- Mo(cyclo[CCHCHCHCHCH])* on Mo(110): RPBE//rev-vdW-DF2 (remark: the same calculation in rev-vdW-DF2 missed its lab check) formation energy (against Mo(s), CH4(g) and H2(g)) 7.38 eV